We ran r²SCAN+rVV10 on MgCuSn2As4 (magnesium copper tin arsenide) (space group I-4) and found that its heat of formation is -0.18 eV per atom.
When C19H13ClO (space group Pc) is calculated with r²SCAN+rVV10, the m*_DOS (electrons) is 7.0 mₑ, the effective density of states at the conduction band edge at 300 K is 4.6e+20 cm⁻³, the energy difference between the first and second conduction bands is 0.09 eV, the effective mass (holes) is 5.8 mₑ, the DOS effective mass m*_DOS (holes) is 5.7 mₑ and the effective density of states in the valence band at 300 K is 3.4e+20 cm⁻³.
We ran r²SCAN shifted to the HSE06 gap on Sn(SO3)2 (space group P21/c) and found that its static refractive index n(0) is 1.75, its clamped-ion dielectric permittivity ε(∞) is 3.05, its index of refraction at 589 nm is 1.77, its Δn(λ → ∞) is 0.102, its birefringence at a wavelength of 589 nm is 0.106 and its constringence is 39.
When Ba3As2 (barium arsenide) (space group R-3c) is calculated with r²SCAN+rVV10, the energy spacing of the two uppermost valence bands is 0.00 eV.
We ran r²SCAN on VCrRuSi (vanadium chromium ruthenium silicide) (space group F-43m) and found that its G is 117 GPa, its modulus of elasticity in tension is 300 GPa, its Poisson ratio is 0.29, its ρ is 7.72 g/cm3, its bulk modulus (K) is 233 GPa and its universal anisotropy index A^U is 0.19.
We ran r²SCAN on the Mn-Ni-Ga compound MnNi6Ga5 (space group Cmmm) (remark: metallic, and in good metals electrons carry most of the heat) and found that its B/G ratio is 3.47, its P-wave velocity V_P is 5.21 km/s, its speed of sound (transverse waves) is 2.37 km/s, its average sound velocity is 2.68 km/s, its Debye temp. is 348 K and its minimum lattice thermal conductivity is 1.1 W m⁻¹ K⁻¹.
We ran r²SCAN on the Zr-Ru-Al compound Zr6RuAl2 (space group P-62m) and found that its heat of formation is -0.40 eV per atom.
When the Ba-Ag compound Ba6Ag5 (space group Immm) is calculated with r²SCAN, the Ba 5d partial density of states at the Fermi level per eV per Ba atom is 1.17 and the Ag 4d partial density of states at the Fermi level per eV per Ag atom is 0.034.
When the Ca-Rh-Ag compound Ca8RhAg2 (space group C2/m) is calculated with r²SCAN, the optical dielectric constant (real part, 633 nm) is -7.7 and the optical dielectric constant (imaginary part, 633 nm) is 6.7.
When SrCeScO4 (space group Cmc21) is calculated with r²SCAN+U, the electron effective mass is 20.00 mₑ.
When Lu3TaO7 (lutetium tantalum oxide) (space group C2221) is calculated with r²SCAN shifted to the HSE06 gap, the static refractive index n(0) is 2.02, the clamped-ion dielectric permittivity ε(∞) is 4.06, the index of refraction at 589 nm is 2.05, the Δn(λ → ∞) is 0.060, the birefringence at a wavelength of 589 nm is 0.066 and the constringence is 43.
When Cs3Ag2PbF9 (cesium silver lead fluoride) (space group P-3m1) is calculated with HSE06, the magnitude of the largest Ag magnetic moment within atomic spheres is 0.36 μB and the magnitude of the largest F magnetic moment within atomic spheres is 0.11 μB.
We ran r²SCAN on the V-Pt-Ag compound V2Pt9Ag (space group P4/mmm) and found that its net spin moment is 0.00 μ_B/atom.
When RbK2Mn2F7 (space group I4/mmm) is calculated with r²SCAN+SOC, the MAE per unit volume is 0.032 MJ/m³ and the MCA energy is 0.019 meV per magnetic atom.
We ran r²SCAN+rVV10 on Ca3Zn2Sb4 (calcium zinc antimonide) (space group C2/m) and found that its shortest Zn–Sb distance is 2.68 Å and its shortest Ca–Sb distance is 3.15 Å.
When Ni3Ti2Te3O16 (space group Cm) is calculated with r²SCAN+U, the heat of formation is -1.60 eV per atom.
We ran r²SCAN on CrB-type ZrAl and found that its unscreened plasma energy of the conduction electrons is 4.47 eV, its lowest unscreened intraband plasma energy over electric-field directions is 3.31 eV, its first (lowest) plasmon energy is 16.22 eV, its solar absorptance at zero transmittance is 48 %, its daylight transmission at 10 nm thickness is 30 % and its spectral extent of optical hyperbolicity is 0.00 eV.
When Pd8Ge2Sb (space group C2/m) is calculated with r²SCAN, the shortest Pd–Ge distance is 2.45 Å and the shortest Pd–Sb distance is 2.66 Å.
We ran r²SCAN on Y2TaRu5B2 (yttrium tantalum ruthenium boride) (space group P4/mbm) and found that its average QTAIM atomic volume of Y is 12.9 Å3, its average QTAIM atomic volume of Ta is 14.0 Å3, its average QTAIM atomic volume of Ru is 17.5 Å3 and its average QTAIM atomic volume of B is 8.4 Å3.
We ran r²SCAN on Li2Ti3O7 (space group P21/m) and found that its electron effective mass is 2.60 mₑ.
When ordered SnSb0.5As0.5 (space group R3m) is calculated with r²SCAN+rVV10, the spectral extent of optical hyperbolicity is 0.00 eV and the mean imaginary part of the interband dielectric function from 800 to 2500 nm is 63.
We ran r²SCAN on the U-Rh-Ga compound U4RhGa12 (space group Im-3m) and found that its stiffness coefficient c11 is 186 GPa, its stiffness coefficient c12 is 55.6 GPa and its stiffness coefficient c44 is 79.1 GPa.
When Pt2In2O7 (platinum indium oxide) (space group Fd-3m) is calculated with r²SCAN, the atomic volume is 11.3 Å^3/atom.
When the Pt-Au-Zn compound PtAuZn (space group P2/m) is calculated with r²SCAN, the principal component of the electric field gradient at the zinc site is -1.37 ×10²¹ V/m², the asymmetry parameter η of the Zn EFG tensor is 0.35, the magnitude of e²qQ/h at the Zn site is 4.05 MHz and the Zn NQR frequency ν_NQR (highest line) is 1.19 MHz.